According to B1WC, a neutral vacancy on the phosphorus sublattice in PdSi3P4 [I-42m] (32-atom host supercell) has a calculated E_LUMO − E_HOMO of 0.000 eV.
According to BEEF-vdW, substitutional tungsten on the vanadium site in Ta6NbVC4 [P3m1] (1 out of 4) has a calculated E_LUMO − E_HOMO of 0.000 eV.
According to DD-RSH-CAM, Hg substituting for In (site 1 of 4) in In4GaAl2N7 [Cm] (1 in 8) has a calculated E_LUMO − E_HOMO of 0.000 eV.
At the HSE06 level, PbSn2SSe2 [I4/mmm] shows a calculated E_LUMO − E_HOMO of 0.050 eV.
At the AM05 level, substitutional zinc on the indium site in TlSe-type In0.5Ga0.5Te [I4/mcm] (25% Zn doping) shows a calculated E_LUMO − E_HOMO of 0.000 eV.
At the HSE06 level, S substituting for As (site 1 of 3) in In5Ga3As3Sb5 [Cm] (1 in 6) shows a calculated E_LUMO − E_HOMO of 0.000 eV.
According to HSE06, a neutral vacancy on the gallium sublattice (site 5 of 5) in ordered Ga2.5Al0.5N2As [Cm] (36-atom host supercell) has a calculated E_LUMO − E_HOMO of 0.000 eV.
At the PBEsol level, a neutral vacancy on the fluorine sublattice in cubic RbNiF3 [Pm-3m] (30-atom host supercell) shows a calculated E_LUMO − E_HOMO of 0.000 eV.
According to BLYP, substitutional sulfur on the nitrogen site (site 2 of 4) in In2NP [P3m1] (1 out of 12) has a calculated E_LUMO − E_HOMO of 0.000 eV.
At the PBEsol level, Mn substituting for Y in β-Y2Si2O7 [C2/m] (1 in 6) shows a calculated E_LUMO − E_HOMO of 0.636 eV.
At the PBEsol level, a neutral vacancy on the selenium sublattice (site 2 of 2) in ordered PbSe0.5Te0.5 [C2/m] (36-atom host supercell) shows a calculated E_LUMO − E_HOMO of 0.000 eV.
At the r2SCAN+rVV10 level, Co substituting for Hg in zinc-blende HgSe [F-43m] (1 in 27) (remark: doubtful: the moment doesn't fit the electron count, so bands are partly filled on this k-mesh) shows a calculated E_LUMO − E_HOMO of 0.000 eV.
At the DD-PBE0 level, a neutral vacancy on the tin sublattice (site 4 of 4) in ordered Mg0.5Cd0.5Sn2O3 [Cm] (36-atom host supercell) shows a calculated E_LUMO − E_HOMO of 1.508 eV.
According to HSE06, substitutional lead on the silver site in Rb5AgO2Te [P4/mmm] (1 out of 4) has a calculated E_LUMO − E_HOMO of 1.062 eV, a net spin magnetic moment per cell of 1 μ_B and a maximum site-projected spin moment of 0.060 μ_B.
At the HISS level, HCuTlSeO5 [P21/m] (remark: not the ground state) shows a calculated E_LUMO − E_HOMO of 4.422 eV and a maximum site-projected spin moment of 0.810 μ_B.
According to PBEsol, substitutional aluminum on the gallium site (next to 1 As and 3 Sb) in ordered In0.25Ga0.75As0.75Sb0.25 [P3m1] (1 out of 12) has a calculated E_LUMO − E_HOMO of 0.000 eV.
According to DD-RSH-CAM, neutral interstitial phosphorus in In2AlP3 [Pm] (24-atom host supercell) has a calculated E_LUMO − E_HOMO of 0.000 eV.
According to r2SCAN0, Ca2AlBiO6 [P21/c] has a calculated E_LUMO − E_HOMO of 4.264 eV.
At the GFN1-xTB (tight binding) level, substitutional aluminum on the silicon site (next to 4 Si) in GeSi2 [Pmna] (1 out of 16) shows a calculated E_LUMO − E_HOMO of 0.000 eV.
According to AM05, a neutral cadmium-on-mercury antisite defect (site 4 of 6) in CdHg6Te7 [P1] (28-atom host supercell) has a calculated E_LUMO − E_HOMO of 0.000 eV.
According to r2SCAN, Bi substituting for S (4-fold site) in AgAlS2 [P3m1] (12.5% Bi) has a calculated E_LUMO − E_HOMO of 0.000 eV.
According to HSE06, TaP [I41md] has a calculated E_LUMO − E_HOMO of 0.101 eV.
At the r2SCAN level, a neutral copper-on-sulfur antisite defect (next to 2 Cu, 1 Ga and 1 Mn) in CuMnGaS3 [P1] (36-atom host supercell) shows a calculated E_LUMO − E_HOMO of 0.441 eV.
At the N12 level, substitutional lead on the niobium site in Nb3Al2C [P4132] (1 out of 24) shows a calculated E_LUMO − E_HOMO of 0.000 eV.
At the rev-vdW-DF2 level, P substituting for Se (site 1 of 3) in TiSn4S7Se3 [P3m1] (16.7% P) shows a calculated E_LUMO − E_HOMO of 0.000 eV.
According to TPSS, a neutral silicon-on-tin antisite defect in ordered Si0.5Ge0.25Sn0.25 [P-3m1] (32-atom host supercell) has a calculated E_LUMO − E_HOMO of 0.041 eV.
According to BEEF-vdW, a neutral In vacancy (site 2 of 3) in In3Ga5TeSe7 [P3m1] (48-atom cell) has a calculated E_LUMO − E_HOMO of 0.000 eV.
At the LDA level, substitutional hafnium on the niobium site in NbRhCuIn [F-43m] (1 out of 8) shows a calculated E_LUMO − E_HOMO of 0.000 eV.
According to LDA, substitutional carbon on the germanium site (site 3 of 12) in ordered Ge0.75Si0.25 [Pm] (1 out of 24) has a calculated E_LUMO − E_HOMO of 0.000 eV.
According to r2SCAN, substitutional lead on the aluminum site (site 3 of 3) in Al4CO4 [Cmc21] (12.5% Pb doping) has a calculated E_LUMO − E_HOMO of 1.033 eV.
According to PBEsol0, a neutral vacancy on the hydrogen sublattice in monoclinic NaOH [P21/m] (24-atom host supercell) has a calculated E_LUMO − E_HOMO of 3.589 eV, a net spin magnetic moment per cell of 1 μ_B and a maximum site-projected spin moment of 0.733 μ_B.
According to HSE06, a neutral B vacancy in InAlB2N4 [Pmm2] (32-atom cell) (remark: doubtful) has a calculated E_LUMO − E_HOMO of 0.189 eV.